DFT results

| crystal | theory | adatom–Rh bond length (shortest) at the lowest-barrier diffusion transition state [angstrom] | hTS of the easiest hop (zero at the clean surface's outermost atom) [angstrom] | net Bader charge at the saddle point of the lowest-energy hopping path [e] | abs(μ_spin) on the adatom (Hirshfeld, easiest-hop saddle) [μB] |
|---|---|---|---|---|---|
| one adsorbed Pd atom on an Rh(111) substrate | PBEsol | 2.49 | 2.04 | -0.02 | 0.00 |